Simulation summary

- methylated amorphous SiO2 (a model of SiOCH), with 2.8 Si-CH3 and 1.4 OH per nm², 1-hexyne adsorbed, 1.45 nm² cell: optB88-vdW//r2SCAN+rVV10 (remark: not checked against measurements; one patch of a glass that a learned potential made; the slab may have a lower form) molecular adsorption energy (negative if bound) -0.98 eV